DFT results

At the r2SCAN+D3(BJ)-ATM level, SnHf3S8 [No. 164] shows a ΔE_mix vs. P-3m1 HfS2 and P-3m1 SnS2 of 45.96 meV per atom.